DFT results

1. MoSi2-type Au2Al (I4/mmm), (001) surface, 4.4 Å film: DFT-LDA work function 5.13 eV
2. tetragonal AlCu(110) slab (No. 123), 7.9 Å slab: DFT (PBEsol) work function 4.47 eV
3. InGaSSe, neutral gallium vacancy (V(Ga)) in a sheet, simulation box of 36 atoms: DFT (PBEsol) (remark: doubtful) work function 5.75 eV
4. rhombohedral NiAgAl2(11-20) slab (No. 160), 4.3 Å slab: r2SCAN meta-GGA work function 4.30 eV
5. orthorhombic TiSi(100) slab (No. 65), 5.4 Å slab: DFT-LDA work function 4.15 eV
6. orthorhombic WMoGeSi3(010) slab (No. 38), 9.1 Å slab: r²SCAN+rVV10 work function 4.36 eV
7. Ir2NiSi6 (Immm), (100) surface, 5.9 Å film: DFT-LDA work function 5.09 eV
8. TaNbP2 (Pc), (010) surface, 9.4 Å film: DFT (PBEsol) work function 4.04 eV
9. MnFe2Ni9 (P-3m1), (0001) surface, 18.2 Å film: DFT (PBEsol) work function 5.21 eV
10. TiNbSi2 (Immm), (100) surface, 3.6 Å film: DFT (PBE) work function 3.61 eV
11. monoclinic HgSb4(001) slab (No. 14), 14.3 Å slab: DFT (PBEsol) work function 4.42 eV
12. Sn2Ge2S4TeSe3, 2D sheet: DFT (PBE) (remark: doubtful) work function 5.42 eV
13. AsP (R3m), (11-20) surface, 16.3 Å film: DFT (PBE) work function 4.81 eV
14. rhombohedral CoCuSi4(11-20) slab (No. 166), 5.8 Å slab: DFT (PBE) work function 4.93 eV
15. MgBC (P-6m2), (11-20) surface, 10.0 Å film: DFT (PBEsol) work function 3.43 eV
16. NiCu2 (Fm-3m), (110) surface, 11.4 Å film: DFT (PBEsol) work function 4.89 eV